First-principles data

- Na2PbHgCl6 (R3): r2SCAN+rVV10 formation energy -1.51 eV/atom
- francium silver bismuth chloride Fr₂AgBiCl₆ (Fm-3m, No. 225): r2SCAN+rVV10 formation energy -1.63 eV/atom
- Hf5N4 (I4/m): r²SCAN formation energy -1.70 eV/atom
- terbium cobalt boride Tb₃Co₁₁B₄ (P6/mmm, No. 191): r²SCAN formation energy -0.29 eV/atom
- Sc₄BC₄ (P4/mmm, No. 123): r²SCAN formation energy -0.60 eV/atom
- barium iron nickel phosphide BaFeNiP₂ (I-4m2, No. 119): r²SCAN formation energy -0.87 eV/atom
- manganese gallium fluoride MnGaF₅ (Immm, No. 71): r2SCAN+U formation energy -2.91 eV/atom
- thallium magnesium iron chloride TlMgFe₂Cl₈ (P-1, No. 2): r2SCAN+U+rVV10 formation energy -1.32 eV/atom